Simulation summary

- single-layer α-In2Se3, in a form with sixfold metals and the middle anion centred (AbCaB), on its own relaxed lattice: DFT-LDA (remark: not checked against measurements) ΔE relative to the polar phase 9.45 meV per 5-atom cell
- monolayer Ga2Se3 in the α-In2Se3 structure, at -4% biaxial strain, in a form with sixfold metals and the middle anion moved along a lattice vector, on the polar form's lattice: GGA-PBEsol (remark: not checked against measurements; the gap closes away from the polar form, so it's sensitive to the k-mesh) ΔE relative to the polar phase 43.41 meV per 5-atom cell
- an α-In2Se3-type monolayer of In2S3, at -4% biaxial strain, in a form with sixfold metals and the middle anion moved along a lattice vector, on the polar form's lattice: r2SCAN+rVV10 (remark: not checked against measurements) ΔE relative to the polar phase -144.47 meV per 5-atom cell
- monolayer Ga2S3 in the α-In2Se3 structure, at -1% biaxial strain, in a form that is polar, but stacked as AbBaC, on the polar form's lattice: r2SCAN+rVV10 (remark: not checked against measurements) ΔE relative to the polar phase 6.75 meV per 5-atom cell